compound  symmetry  functional  absorption cross section per unit volume of a small sphere in water from 400 to 700 nm [μm²/μm³]  absorption cross section per unit volume of a small sphere in water from 700 to 1350 nm [μm²/μm³]
Ge2InRh5Sc2  P4/mbm, #127  r2SCAN  15  4.2
Rh2RuTi3  P4/mmm, #123  r2SCAN  8.7  6.3
B4Ba2Pd5  C2/m, #12  r2SCAN  15  7.4
InSi3Sr2Zn4  P-4m2, #115  r2SCAN  10  6.9
AgCa4In12  Im-3m, #229  r2SCAN  14  2.3
CdNd  Pm-3m, #221  r2SCAN  19  5.9
In3Li13  Fd-3m, #227  r2SCAN  37  2.6
As3AuPt4Sr2  P-4m2, #115  r2SCAN  20  8.2
Ba2O5Zr2  P4/mmm, #123  r2SCAN  8.0  14
AsSnTi  P4/nmm, #129  r2SCAN  13  6.1
Ge2PtRh  Pmn21, #31  r2SCAN  10  3.2
Ca3Ge4Rh4  Immm, #71  r2SCAN  21  5.5